Computed values

isolated system of one neutral calcium atom and one neutral chromium atom, lowest state found, impact parameter b = 0, vs. E_cm / scalar-relativistic CCSD(T) (remark: not checked against measurements) / apsis of the collision at 1000 eV: 0.4895 angstrom / apsis of the collision at 3000 eV: 0.3275 angstrom
(110)-oriented SrTiO3/LaAlO3 perovskite superlattice, alternating 2 and 2 cation planes, zero stress / DFT-LDA (remark: not checked against measurements) / relative energy ΔE referenced to 0.5 perovskite SrTiO3 and 0.5 perovskite LaAlO3: 26.8 meV per formula unit
SiCl* + H* → HCl* + Si* on tetragonal MoSi2 (112), Si-terminated surface / rev-vdW-DF2 (remark: not checked against measurements; the surface itself rearranges) / reaction energy E_rxn, non-interacting separate adsorbates: 1.16 eV
Al2O3 on (110) In0.5Ga0.5As, O atom (bonded to 2 Al at 1.79 to 1.82 Å and 1 Ga at 2.02 Å; 0.6 Å into the amorphous Al2O3 from the interface) in a stack / HSE06 ΔSCF (remark: atoms' shifts narrowly missed their lab check; one small model of the interface; the alloy is an ordered stand-in) / O 1s core-level shift with respect to the mean binding energy in the a-Al2O3 interior: -0.79 eV
a free-standing (100) film of 8 cation layers cut from cubic (fluorite, Fm-3m) CeO2, bare / HSE06 on r²SCAN+rVV10 geometries (remark: this method missed its lab check; the k-mesh can miss a band edge) / bulk-referenced ionization potential (average of the two surfaces): 8.30 eV
monoclinic (P21/c) ZrO2 with Sr on 6.25% of the cation sites and compensating vacancies on 3.12% of the O sites, with the dopants filling adjacent cation planes in turn, normal to the polar phase's b axis, stress-free, Zr30Sr2O62 cell / r²SCAN+rVV10 / effective coordination number around Sr: 5.9 / average bond length of Sr: 2.429 angstrom / effective coordination number around Zr: 6.5 / average bond length of Zr: 2.136 angstrom / effective coordination number around O: 3.3 / average bond length of O: 2.141 angstrom
amorphous In-Ga oxide (In:Ga = 1:1), Ga atom (bonded to 4 O; 2.65 Å from the defect) at an O vacancy (charge +2; the missing O was bonded to 1 In and 2 Ga; nearest metals Ga at 1.9 Å, In at 2.5 Å, Ga at 2.7 Å, In at 3.4 Å and Ga at 3.5 Å) / r²SCAN (remark: such values missed their lab check; a learned potential made the glass; includes a lasting rearrangement of the glass) / ⁷¹Ga quadrupolar coupling constant C_Q: -23.8 MHz / EFG asymmetry parameter η: 0.89
polar orthorhombic (Pca21) ZrO2 with Ce on 3.12% of the cation sites, stress-free, one quasi-random Zr31CeO64 cell, single domain, axis 1 the long one and 3 along the polarization as counted from fluorite / HSE (remark: not checked against measurements) / piezoelectric strain coefficient d33: -1.7 pm/V / piezoelectric strain coefficient d31: -4.3 pm/V / piezoelectric strain coefficient d32: -2.5 pm/V / piezoelectric strain coefficient d15: -3.8 pm/V / piezoelectric strain coefficient d24: 7.3 pm/V / thin-film piezoelectric coefficient d33,f along c, substrate-clamped: -3.69 pm/V
monoclinic ZrO2 (P21/c), vacancy of O next to interstitial H, charge -2, spin 1/2, on the O site with 4 Zr at a mean 2.21 Å, about C1 symmetry, nucleus: Zr with 6 O at 2.08 to 2.27 Å, 3.44 Å from the atom with the most spin / PBEsol on HSE06 geometries (remark: hardly checked against measurements for such a metal; much of the isotropic part may be the PAW potential's error; the isotropic part is numerically unsure by about 3 MHz; the orbital term is left out, and may be large; the isotropic part lacks core polarization) / isotropic component of the ⁹¹Zr hyperfine tensor: -15.6 MHz
4H-silicon carbide (P63mc, #186), S(Si) center, quasi-cubic Si site, spin moment 0 μB in charge state +2 and 1 μB in charge state +1 / HISS (remark: the same atoms are lower as another defect; such barriers missed their lab check, and real ones can be far lower) / classical hole capture barrier at charge +1 from the configuration coordinate diagram: 0.26 eV
BaPd2Bi2 (P21/m), r2SCAN structure, axes b < a < c / LAK + Boltzmann transport with a constant mean free path (remark: not checked against measurements; without dispersion, so weakly bound layers or chains may lie too far apart) / transverse orbital magnetoresistance ratio averaged over three axes for field times mean free path of 100 T nm: 3.4 % / transverse orbital magnetoresistance ratio averaged over three axes for field times mean free path of 1000 T nm: 65 % / orbital magnetoresistance with field parallel to current (average of three axes, B times mean free path = 100 T nm): 1.7 % / orbital magnetoresistance with field parallel to current (average of three axes, B times mean free path = 1000 T nm): 23 %
gas-phase dissociative ionization e⁻ + Mn(MeCp)(CO)2 → Mn(MeCp)(CO)⁺ + CO + 2 e⁻ / ωB97M-V//ωB97X-D3(BJ) (remark: not checked against measurements; a ground state's spin is unsure) / thermochemical reaction threshold ΔE(0 K): 6.99 eV
bond-breaking step BH3* → BH2* + H* on fluorine-precovered iridium (111), 7.8 F nm⁻², simulation cell of 1.03 nm² in the surface plane / optB88-vdW//rev-vdW-DF2 (remark: not checked against measurements) / reaction energy E_rxn, non-interacting separate adsorbates: 0.17 eV
cobalt monosilicide (P213, #198), unsupported 1.24-nm-thick nanosheet with (110) faces, made, 24-atomic-layer slab, Si-terminated on both sides, each cut 0.58 Å above the next Co/Si layer, transport along [001] at 300 K, projected onto atomic spheres / r²SCAN (remark: magnetic here, unlike the bulk, perhaps spuriously; functionals differ widely on its moments) / fraction of the ballistic conductance carried by layer 13 from the top (Si): 0.3 % / ballistic conductance projected onto layer 14 from the top (Co + Si), normalized to the total: 6.9 % / fraction of the ballistic conductance carried by layer 15 from the top (Co): 5.5 % / fraction of the ballistic conductance carried by layer 16 from the top (Co): 5.6 % / ballistic conductance projected onto layer 17 from the top (Co + Si), normalized to the total: 5.1 % / fraction of the ballistic conductance carried by layer 18 from the top (Si): 0.3 %
TaF5(C2H4) → TaF4(C2H4) + F (gas phase) / r²SCAN-D4//ωB97X-D3(BJ) (remark: not checked against measurements) / D_0: 5.59 eV
reaction MoO2I2(g) + 2 H2(g) → Mo(s) + I2(g) + 2 H2O(g) / RPBE//rev-vdW-DF2 (remark: this method missed its lab check, putting depositions too far uphill) / ΔE_rxn (electronic): 0.90 eV / Δ_rG at 200 °C, p_i = 1 bar for every gas: 1.18 eV / Δ_rG at 300 °C, p_i = 1 bar for every gas: 1.17 eV / Δ_rG at 400 °C, p_i = 1 bar for every gas: 1.16 eV